According to r2SCAN, Pt₂NiIn intermetallic in P4/mmm has a Ni-site μ_spin magnitude (incl. SOC) of 0.68 μ_B and a total spin magnetic moment with spin-orbit coupling of 0.80 μB per formula unit.
According to r²SCAN+rVV10, the manganese tin telluride MnSnTe₂ in R3̄m has a Mn-site μ_spin magnitude (incl. SOC) of 4.44 μ_B.
According to r²SCAN+U+rVV10, the thallium vanadium bromide Tl₃VBr₇ in C2 has a V-site μ_spin magnitude (incl. SOC) of 1.78 μ_B and a total spin magnetic moment with spin-orbit coupling of 1.05 μB per formula unit.
At the r2SCAN level, Ce₂Rh₂Tl intermetallic in P4/mbm shows a Ce-site μ_spin magnitude (incl. SOC) of 0.12 μ_B.
At the r2SCAN level, Fe₅Pt₄ intermetallic in I4/mmm shows a Fe-site μ_spin magnitude (incl. SOC) of 3.21 μ_B, a Pt-site μ_spin magnitude (incl. SOC) of 0.36 μ_B and a total spin magnetic moment with spin-orbit coupling of 16.81 μB per formula unit.
At the r2SCAN level, Ni₄Ir₂Pt₃ intermetallic in C2/m shows a Ni-site μ_spin magnitude (incl. SOC) of 0.97 μ_B, an Ir-site μ_spin magnitude (incl. SOC) of 0.46 μ_B and a total spin magnetic moment with spin-orbit coupling of 5.51 μB per formula unit.
According to r²SCAN+U, the barium tantalum tungsten oxide Ba₂TaWO₆ in Fm3̄m has a W-site μ_spin magnitude (incl. SOC) of 1.37 μ_B.
At the r²SCAN+rVV10 level, BaUTe6 in P21/c shows a U-site μ_spin magnitude (incl. SOC) of 2.01 μ_B.
According to r2SCAN, Ni₂Pt₇ intermetallic in P3̄1m has a Ni-site μ_spin magnitude (incl. SOC) of 1.21 μ_B and a Pt-site μ_spin magnitude (incl. SOC) of 0.15 μ_B.
According to r²SCAN+rVV10, Tl₂Pu₂TeSe₆ in C2/m has a Pu-site μ_spin magnitude (incl. SOC) of 4.63 μ_B and a total spin magnetic moment with spin-orbit coupling of 9.70 μB per formula unit.
At the r2SCAN level, NiPdPtAl in Pmmm shows a Ni-site μ_spin magnitude (incl. SOC) of 0.65 μ_B and a total spin magnetic moment with spin-orbit coupling of 0.79 μB per formula unit.
At the r2SCAN level, Ba₃LuRuIrO₉ in P6₃mc shows a Ru-site μ_spin magnitude (incl. SOC) of 1.17 μ_B.
At the r2SCAN level, FeIr₂Al₈ intermetallic in Immm shows a Fe-site μ_spin magnitude (incl. SOC) of 1.90 μ_B.
According to r²SCAN+U, PbCuP2O7 in P21/c has a Cu-site μ_spin magnitude (incl. SOC) of 0.75 μ_B.
At the r²SCAN+rVV10 level, SrInPuCl6 in P-31c shows a Pu-site μ_spin magnitude (incl. SOC) of 4.55 μ_B and a total spin magnetic moment with spin-orbit coupling of 4.86 μB per formula unit.
At the r2SCAN level, the lithium thallium palladium fluoride LiTlPdF₆ in P4₂nm shows a Pd-site μ_spin magnitude (incl. SOC) of 1.41 μ_B.
According to r2SCAN, Ti₂VIr intermetallic in P4/mmm has a V-site μ_spin magnitude (incl. SOC) of 1.49 μ_B.
At the r²SCAN+U level, Tl2FeHfO6 in R3 shows a Fe-site μ_spin magnitude (incl. SOC) of 3.96 μ_B.
According to r2SCAN, Ta₆MnRu₅ intermetallic in Immm has a Mn-site μ_spin magnitude (incl. SOC) of 1.98 μ_B.
According to r²SCAN+U, the barium tin vanadium fluoride BaSnVF₆ in P1 has a V-site μ_spin magnitude (incl. SOC) of 2.21 μ_B and a total spin magnetic moment with spin-orbit coupling of 3.00 μB per formula unit.
At the r2SCAN level, Cm2CF2 in P-3m1 shows an absolute local spin moment on curium including SOC of 6.32 μ_B.
At the r2SCAN level, Hf₃Co₂RhGa₃ intermetallic in P6̄2m shows a Co-site μ_spin magnitude (incl. SOC) of 0.95 μ_B.
According to r2SCAN, ZrTaCo₄ intermetallic in F4̄3m has a Zr-site μ_spin magnitude (incl. SOC) of 0.17 μ_B, a Co-site μ_spin magnitude (incl. SOC) of 1.42 μ_B and a total spin magnetic moment with spin-orbit coupling of 4.83 μB per formula unit.
At the r²SCAN+rVV10 level, the strontium cerium neptunium arsenide Sr₂CeNpAs₄ in P2/m shows a Np-site μ_spin magnitude (incl. SOC) of 2.98 μ_B.